With r²SCAN+rVV10, we obtain for a C atom (bonded to 2 H and 2 C; one of 2 alike) of intact adsorbed trimethyl(pyrrolidino)silane on bare Cu(111) (coverage 0.67 per nm²) a smallest bonded C–H distance of 1.09 Å, a distance from C to its farthest bonded H neighbor of 1.10 Å, an internuclear distance of the carbon-carbon bond of 1.52 Å and a height above the topmost non-hydrogen atom of the adsorbate-free surface of 3.2 Å. Calculations on a Zn atom (bonded to 4 O; 2.46 Å from the defect) at an O vacancy holding two H (charge +2; as one H on metal and a hydroxyl; the missing O was bonded to 1 Ga and 3 Zn; nearest metals Ga at 1.7 Å, Zn at 2.1 Å, Zn at 2.1 Å, Zn at 2.3 Å and Zn at 3.4 Å) in a-GaZnO (Ga:Zn = 1:5) with r2SCAN (remark: not checked against measurements; a learned potential made the glass; without the cell's charged background, about 0.2 eV higher per unit of positive charge; with the core hole its sign may differ) yield an initial-state ΔBE(Zn 1s) vs. the Zn mean in the defect-free film of 0.28 eV and a Zn 1s binding energy shift in the initial-state approximation, relative to the same atom without the defect of -0.14 eV. With r²SCAN ΔSCF on r²SCAN+rVV10 geometries, we obtain for an O atom (bonded to Mo) of intact adsorbed MoOCl4 on bare monoclinic HfO2(-111) (coverage 0.76 per nm²) (remark: not checked against measurements; less sure, as electrons probably drifted into a level that the hole pulls down) an O 1s BE shift (reference: O attached to Mo in MoOCl<sub>4</sub> vapor) of -2.33 eV and a final-state contribution to the O 1s core-level shift relative to O bonded to Mo in gas-phase MoOCl<sub>4</sub> of -1.33 eV. Calculations on interstitial O near the monoclinic HfO<sub>2</sub>(001)/amorphous SiO<sub>2</sub> interface (0.3 Å into the monoclinic HfO2 from interface 2, bonded to 2 Si at charge +2, bonded to 2 Si at charge -2) with r2SCAN (remark: one site in one model; shallow levels aren't counted; the defect moves or rebonds away from this site; its depth differs with its charge) yield a stable charge state with the Fermi level at the VBM of monoclinic HfO<sub>2</sub> of 2 e and a most stable charge state with the Fermi level at the conduction-band minimum of monoclinic HfO<sub>2</sub> of -2 e.